Experimentally, CdTe (F-43m) has a shear modulus of 14.2 GPa, a Young's modulus of 36.5 GPa (polycrystal, 298 K, hot-pressed Irtran), a Poisson's ratio of 0.4 and a longitudinal speed of sound of 3.08 km/s. Calculations on wurtzite CdTe [P6_3mc] with PBEsol yield a Voigt–Reuss–Hill shear modulus of 13.59 GPa, a VRH Young's modulus of 36.77 GPa, an energy difference ΔE with respect to the zincblende phase of 4.15 meV atom⁻¹, a Poisson's ratio (Hill) of 0.353 and a longitudinal wave speed cL in a polycrystal of 3.210 km/s.